[r²SCAN] Y₃Cu₂In (P4/mmm, No. 123): resistivity times mean free path along worst axis = 16.8 ×10⁻¹⁶ Ω m²
[r²SCAN] MgPd₄Sb₂ (P4/mmm, No. 123): resistivity times mean free path along worst axis = 10.1 ×10⁻¹⁶ Ω m²
[r²SCAN] MoNi6Cu (P4/mmm): resistivity times mean free path along worst axis = 22.7 ×10⁻¹⁶ Ω m², spin polarisation of current = -15 %
[r²SCAN] NiCu₂Zn (I4̄m2, No. 119): resistivity times mean free path along worst axis = 10.7 ×10⁻¹⁶ Ω m²
[r²SCAN+rVV10] La₆As₅Se (C2/m, No. 12): resistivity times mean free path along worst axis = 43.4 ×10⁻¹⁶ Ω m²
[r²SCAN] Mg8CuZn4 (I4/m): resistivity times mean free path along worst axis = 12.0 ×10⁻¹⁶ Ω m²
[r²SCAN] CaFe2Si3 (Cmcm): resistivity times mean free path along worst axis = 45.1 ×10⁻¹⁶ Ω m²
[r²SCAN] Rh2PtZn (I-4m2): resistivity times mean free path along worst axis = 22.0 ×10⁻¹⁶ Ω m²
[r²SCAN] Zr₃NiPd₃As₄ (Pm, No. 6): resistivity times mean free path along worst axis = 163 ×10⁻¹⁶ Ω m²
[r²SCAN] HoGa₃ (R3̄m, No. 166): resistivity times mean free path along worst axis = 22.6 ×10⁻¹⁶ Ω m²
[r²SCAN] Ti₂Nb₅Mo (I4/mmm, No. 139): resistivity times mean free path along worst axis = 10.1 ×10⁻¹⁶ Ω m²
[r²SCAN] ordered V₂In₀.₅Al₀.₅N (P6̄m2, No. 187): resistivity times mean free path along worst axis = 60.6 ×10⁻¹⁶ Ω m²